DFT results

ThCr2Si2-type BaRu2As2 (space group I4/mmm), (101) surface, ending in As over Ru / DFT (r2SCAN) / surface energy σ 1.32 J/m²
Ba<sub>2</sub>CaPd<sub>3</sub>O<sub>6</sub>(010) surface (space group Fmmm), terminated by a half-occupied layer of Ba, with Ba beneath, from the bulk band edges / DFT (r2SCAN) / valence band maximum below the vacuum level 1.88 eV
K<sub>3</sub>GaTe<sub>3</sub>(010) surface (space group P2<sub>1</sub>/c), KTe-terminated, with KTe and K beneath, from the bulk band edges / hybrid DFT (HSE06) / conduction band minimum below the vacuum level 2.48 eV
La2CuSbS5 (space group Ima2), (100) surface, ending in half a plane of S over LaSbS, from the bulk band edges / DFT (r2SCAN) / valence band maximum below the vacuum level 5.65 eV
manganese phosphorus triselenide (MnPSe<sub>3</sub>) (space group R-3), (10-11)-oriented surface, Se-terminated, with Mn, Se, Se and P beneath, from the bulk band edges / hybrid DFT (HSE06) / conduction band minimum below the vacuum level 3.31 eV
gallium arsenide (GaAs), complex formed by S incorporated on the As sublattice and Te incorporated on the As sublattice / hybrid DFT (HSE06) (remark: the host may rearrange around S_As–Te_As(0)) / (0/2+) level relative to the valence band maximum 1.20 eV / (0/2+) level's depth below the conduction band minimum 0.15 eV
CaGa2Se4 (space group Fddd), interstitial Se / r2SCAN with HSE06 band edges / photoluminescence linewidth at 300 K for recombination of a conduction-band electron with the defect in charge state -1 0.41 eV
C7H7NO5U (space group P-1), (01-1) surface, ending in H (out of CH) over H, C, half a plane of C, H, C, O, C (out of CH) and HN / r2SCAN+rVV10 / computed E<sub>g</sub>(surface) 2.31 eV
cubic diamond (carbon), complex formed by Mg on a lattice site and Mg on a lattice site / hybrid DFT (HSE06) / magnetic moment (q = -2) 0 μ_B
calcium orthostannate (Ca<sub>2</sub>SnO<sub>4</sub>) (space group Imma), Cl incorporated on the O sublattice, Wyckoff position 8h (0, 0.04, 0.25), at the chemical potential limit most favourable to the defect / r2SCAN with HSE06 band edges / charge-state +1 formation energy (E<sub>F</sub> at the VB maximum) -1.71 eV / charge-state -1 formation energy (E<sub>F</sub> at the VB maximum) 5.25 eV
Ag<sub>2</sub>VO<sub>2</sub>(AsO<sub>4</sub>) (space group P-1), neutral Ag monovacancy, Ag-rich chemical potentials, position 2i, (x, y, z) = (0.11, 0.39, 0.21) / DFT (r2SCAN) / E<sub>f</sub> (unrelaxed) 1.50 eV / change in net magnetic moment 0.9 μ_B
anatase TiO2 (space group I41/amd), Nb on Ti's site next to a vacancy of Ti / hybrid DFT (HSE06) (remark: the host may rearrange around Nb_Ti–v_Ti(+1)) / magnetic moment (q = +1) 2 μ_B
Sr<sub>2</sub>SiTe<sub>2</sub>S<sub>2</sub>(001) surface (space group P2<sub>1</sub>/m), Sr-terminated, with Te and 2 S beneath / r2SCAN+rVV10 / outward displacement of the outermost Sr atoms relative to the slab centre -0.39 Å
KCdSb (space group P4/nmm), C incorporated on the Sb sublattice, at the defect's most favorable μ limit / r2SCAN+rVV10 with HSE06 band edges / defect formation energy with E<sub>F</sub> halfway between the VBM and CBM 4.07 eV
alpha-Ga<sub>4</sub>GeO<sub>8</sub>, Ga interstitial / r2SCAN with HSE06 band edges (remark: further charges may be stable) / (+/3+) level relative to the valence band maximum 2.91 eV / (+/3+) level's depth below the conduction band minimum 1.34 eV
lead hydroxychloride (Pb(OH)Cl) (space group C2/m), F incorporated on the O sublattice, at the defect's most favorable μ limit / r2SCAN+rVV10 with HSE06 band edges (remark: further charges may be stable) / defect formation energy with E<sub>F</sub> halfway between the VBM and CBM 1.30 eV